Calculated properties

Calculations on anatase (TiO2) (uniaxial [110] strain of +1.5%) with r2SCAN yield an average strain perpendicular to the loading direction of -0.618 %.
Calculations on Au2AgRbSe2 (space group C2/m) with HLE16 yield a mean clamped-ion dielectric constant of 3.890 and a zero-frequency electronic refractive index (directional average) of 1.972.
Calculations on Sn3Ti2C5 (space group R3m) with PET-OMAD-S (machine-learned potential) yield an arithmetic mean of the Voigt and Reuss shear moduli of 65.24 GPa, an E_VRH of 169.6 GPa, an elastic stiffness coefficient c11 of 242.9 GPa, an elastic stiffness coefficient c12 of 113.9 GPa, an elastic stiffness coefficient c13 of 90.24 GPa and an elastic stiffness coefficient c33 of 204.3 GPa.
Calculations on Sc5Y3O4 (space group C2) with r2SCAN yield a ΔEf of -2.08 eV/atom.
Calculations on Pb3Cd2S3Se2 (space group Imm2) (lattice fixed to that of Cd2Hg3S3Se2) with r2SCAN (remark: without LO-TO splitting) yield a highest optical phonon frequency at Γ of 338 cm-1.
With PBEsol, we obtain for Y2Rh (space group Fm-3m) a mean atomic volume of 25.3 A^3/atom.
Calculations on ordered Zr0.5Ti0.5GeO4 (space group C222) with HSE06 yield a calculated minimum direct band gap of 4.440 eV.
With r2SCAN, we obtain for InCuZrHf (space group I4/mmm) (at a pressure of 15 GPa) an electronic DOS in a window of about ±0.2 eV centered on the Fermi energy of 0.522 states/eV per atom.
With CHGNet 0.3.0 (machine-learned potential), we obtain for ordered In0.5Ga0.5N (space group I-42d) ((001) biaxial strain, ε = +0.5%) an E_strain of 0.198 meV atom⁻¹ and a ⟨σ∥⟩ (tension positive) of 0.436 GPa.
Calculations on SnCuPdZr (space group F-43m) with vdW-DF3-opt1 yield a softest optical mode frequency at q = 0 (negative if unstable) of 112.0 cm-1.
Calculations on ordered K0.5Rb1.5PdH2 (space group Amm2) (uniaxial [010] strain of -2.4%) with HSE06 yield a calculated minimum direct band gap of 1.895 eV, an E_strain of 1.356 meV atom⁻¹ and a stress along the uniaxial loading direction (positive for tension) of -0.789 GPa.
Calculations on Bi2Ca2Ba (space group P-3m1) with PBEsol yield an electron effective mass m* of 0.47 m_0.